First-principles data

Calculations on PbGe7 (P-4m2) with GFN1-xTB (tight binding) yield a C$_{33}$ of 93.19 GPa, a C$_{44}$ of 30.09 GPa, a Poisson's ratio (Hill) of 0.321, a speed of sound (longitudinal, polycrystalline) of 4.183 km s⁻¹, a polycrystalline transverse sound velocity of 2.147 km s⁻¹ and a Θ$_D$ (elastic) of 241.2 K.
With PBEsol, we obtain for orthorhombic La$_2$NiS$_4$ (Fmmm, no. 69) a speed of sound (longitudinal, polycrystalline) of 5.190 km s⁻¹, a polycrystalline transverse sound velocity of 2.739 km s⁻¹ and a Θ$_D$ (elastic) of 334.2 K.
With MS0, we obtain for monoclinic TiWPt$_2$Si$_2$ (P2$_1$/m, no. 11) a density of states within about 0.4 eV of the Fermi energy of 0.556 states/eV per atom.
With PBEsol, we obtain for orthorhombic VRhCoIr (Pmmm, no. 47) (ε$_{biax}$ = +0.8% in the (001) plane) a volume of 12.7 A^3/atom.